Calculated properties

1. ordered Rb2MgSn0.5Si0.5 (No. 38): r²SCAN CBM effective mass 0.15 m_0
2. VTiCoO4 (No. 8): r²SCAN theoretical density 5.088 g/cm^3, average nearest-neighbour interatomic distance 1.972 Å, unit cell dimension a 10.64 Å, lattice parameter b 2.964 Å, lattice parameter c 5.172 Å, conventional unit cell angle β 117.4 degrees
3. Ru5Pt4 (No. 139): DFT-LDA (remark: doubtful: the k-mesh, or the interpolation on it, may be too coarse) D(E) averaged from about 0.2 eV below to about 0.2 eV above EF 1.188 states/eV per atom
4. TiSrO3 (No. 38): GGA-PBEsol total energy with respect to the P4mm structure -0.04 meV per atom